First-principles data

When the (101) surface of AgAlGeSe4 (space group I-4) is calculated with r2SCAN, the E_surf is 0.45 J m⁻².
When the (10-1) surface of Zr₄Co₂In₅ (space group P2/m) is calculated with r2SCAN, the E_surf is 1.16 J m⁻².
We ran PBEsol on the (110) surface of CaNbO₃ (space group Pnma) and found that its E_surf is 1.39 J m⁻².
We ran r²SCAN+rVV10 on the (01-12) surface of Li₅Hf₃Se₈ (space group R-3m) and found that its E_surf is 0.60 J m⁻².
When the (11-22) surface of hexagonal Mg₂Ni (spin-paired calculation) is calculated with r2SCAN, the E_surf is 1.24 J m⁻².
When the (112) surface of Bi₂CoFeO₆ (space group P4mm) is calculated with r2SCAN, the E_surf is 0.85 J m⁻².
We ran r²SCAN+rVV10 on the (133) surface of SiI₂Br (space group C2/m) and found that its E_surf is 0.12 J m⁻².
When the (150) surface of AgZnInTe3 (space group C2221) is calculated with r²SCAN+rVV10, the E_surf is 0.47 J m⁻².
When the (110) surface of RbUO₃ (space group Pm-3m) is calculated with r2SCAN, the E_surf is 0.99 J m⁻².
We ran r2SCAN on the (110) surface of MnCu₂Ag (space group Fm-3m) and found that its E_surf is 1.37 J m⁻².
We ran r2SCAN on the (101) surface of FeCoB (space group Fmmm) and found that its E_surf is 2.68 J m⁻².
When the (211) surface of CsN₂ (space group Immm) is calculated with r2SCAN, the E_surf is 0.21 J m⁻².
We ran r2SCAN on the (111) surface of MgAgAs-type ScAuSn (remark: may be polar) and found that its E_surf is 1.35 J m⁻².
We ran r2SCAN on the (11-2) surface of PtIn (space group C2/m) and found that its E_surf is 1.17 J m⁻².
When the (100) surface of Gd₂IrHg (space group Fm-3m) is calculated with r²SCAN+rVV10, the E_surf is 1.32 J m⁻².
We ran r²SCAN+rVV10 on the (0001) surface of NaAcS₂ (space group R-3m) (remark: may be polar) and found that its E_surf is 1.19 J m⁻².